First-principles data

* Al₄CoFe in P4/mmm, no spin: r²SCAN B0 162 GPa
* Hf5TiN5 in C2/m: r²SCAN B0 247 GPa
* CsZr2F9 in I-42m: r2SCAN+rVV10 B0 20 GPa
* ZnTc₂Si₃ in P4mm: r²SCAN B0 213 GPa
* AuMg in Pnma: r²SCAN B0 92 GPa
* AlRuO4 in I41md: r2SCAN+U B0 236 GPa
* L21 MnCo₂Ge: r²SCAN B0 213 GPa
* BaIn2Sn2As2 in R-3m: r2SCAN+rVV10 B0 48 GPa
* Mo₃N₂H in P6₃/mmc: r²SCAN B0 345 GPa
* Mg₃Cu₂O₅ in C2: r2SCAN+U B0 163 GPa
* MoWO₃ in R3̄: r2SCAN+U B0 184 GPa
* VNb₄N₅ in P6₃/mmc: r²SCAN B0 316 GPa
* Ru2FeSi in Fm-3m: r²SCAN B0 270 GPa
* Nb₅Sr₇O₁₈ in P2₁/c: GGA-PBEsol B0 150 GPa
* CdNiRhO4 in Imma: r2SCAN+U B0 164 GPa
* Cr₃SrO₄ in Pm3̄n: r2SCAN+U B0 152 GPa
* BiGaCdSe in P6₃mc: r2SCAN+D4 B0 48 GPa
* Mn3N in P-4m2: r²SCAN B0 89 GPa
* AlNiTcCrV₂B₄ in Pmm2: r²SCAN B0 256 GPa
* sodium metaaluminate in Pna2₁: r2SCAN+rVV10 B0 90 GPa
* Ti₄CaO₈ in P1̄: r2SCAN+U B0 90 GPa
* Th₂N₂Te in I4/mmm: r2SCAN+rVV10 B0 87 GPa
* GaZnCuS₃ in C222₁: r²SCAN B0 83 GPa
* Ti₂N₂S in P6₃/mmc: r²SCAN B0 182 GPa
* PdNiSi in Pnma: r²SCAN B0 203 GPa
* W19MoSi4 in P4/mmm: r²SCAN B0 299 GPa
* GeVO4 in Cmmm: r2SCAN+U B0 262 GPa
* V₄SiO₉ in Pc: r2SCAN+U B0 124 GPa
* BiVO4 in C2/c: r²SCAN B0 78 GPa
* niobium(II) oxide in Pm3̄m: r²SCAN B0 260 GPa
* Ni₉CoY₂ in Immm: r²SCAN B0 162 GPa
* BeV₅Nb₂SiB₄ in P4/mcc: r²SCAN B0 235 GPa